DFT results

r2SCAN+rVV10 predicts that the reaction MoF6 → MoF5* + F* at a full inhibitor layer of ethanol (bound by EtOH + OH* → C2H5O* + H2O; 5.4 per nm²) on a-Al2O3 with a surface OH coverage of 7.2 per nm² (surface cell area 1.11 nm²) (remark: one patch of a glass that a learned potential made; the slab has a lower form) has a TS bond length of the reacting Mo–O pair of 2.12 Å, a TS bond length of the reacting F–Al pair of 1.79 Å, a TS bond length of the reacting Mo–F pair of 2.34 Å and a TS bond length of the reacting O–Al pair of 1.88 Å. r2SCAN+rVV10 gives the reaction [C2H3O2]* + Mo(CO)6 → [C2H3O2]Mo(CO)5* + CO at a full inhibitor layer of acetic acid (bound by AcOH + NH2* → C2H3O2* + NH3; 4.3 per nm²) on amorphous Si3N4 with surface densities of 4.3 NH2 and 4.3 NH per nm² (surface cell area 1.16 nm²) (remark: one patch of a glass that a learned potential made; the slab has a lower form) a TS bond length of the reacting Mo–O pair of 2.65 Å and a TS bond length of the reacting Mo–C pair of 2.80 Å. r2SCAN+rVV10 gives the reaction [C5H9O2]* + MoO2Cl2 → Cl* + [C5H9O2]MoO2Cl at a full inhibitor layer of pivalic acid (bound by tBuCOOH + OH* → C5H9O2* + H2O; 2.8 per nm²) on amorphous SiO2 with 4.1 OH per nm² (1.45 nm² cell) (remark: one patch of a glass that a learned potential made; the slab has a lower form) a TS bond length of the reacting Mo–O pair of 2.07 Å, a TS bond length of the reacting Cl–Si pair of 2.46 Å, a TS bond length of the reacting Mo–Cl pair of 2.77 Å and a TS bond length of the reacting O–Si pair of 2.68 Å.